Calculated properties

G0W0@ωB97X-D3(BJ)//ωB97X-D3(BJ) run on gaseous InMe(O2CH), name: (formato)(methyl)indium (remark: not checked against measurements) finished: binding energy of occupied level 13, counted from the highest, with levels of like energy grouped = 24.2 eV, binding energy of occupied level 14, counted from the highest, with levels of like energy grouped = 24.6 eV, binding energy of occupied level 15, counted from the highest, with levels of like energy grouped = 24.7 eV, binding energy of occupied level 16, counted from the highest, with levels of like energy grouped = 30.3 eV, binding energy of occupied level 17, counted from the highest, with levels of like energy grouped = 33.3 eV
G0W0@ωB97X-D3(BJ)//ωB97X-D3(BJ) run on gaseous Ru(CO)2(NH3), name: amminedicarbonylruthenium (remark: not checked against measurements) finished: binding energy of occupied level 13, counted from the highest, with levels of like energy grouped = 33.2 eV
G0W0@ωB97X-D3(BJ)//ωB97X-D3(BJ) run on gaseous Zn(OEt), name: ethoxozinc (remark: not checked against measurements) finished: binding energy of occupied level 13, counted from the highest, with levels of like energy grouped = 29.5 eV
G0W0@ωB97X-D3(BJ)//ωB97X-D3(BJ) run on gaseous InCl(OEt), name: chloro(ethoxo)indium (remark: not checked against measurements) finished: binding energy of occupied level 13, counted from the highest, with levels of like energy grouped = 16.3 eV, binding energy of occupied level 14, counted from the highest, with levels of like energy grouped = 20.3 eV, binding energy of occupied level 15, counted from the highest, with levels of like energy grouped = 23.7 eV, binding energy of occupied level 16, counted from the highest, with levels of like energy grouped = 23.8 eV, binding energy of occupied level 17, counted from the highest, with levels of like energy grouped = 24.0 eV, binding energy of occupied level 18, counted from the highest, with levels of like energy grouped = 25.2 eV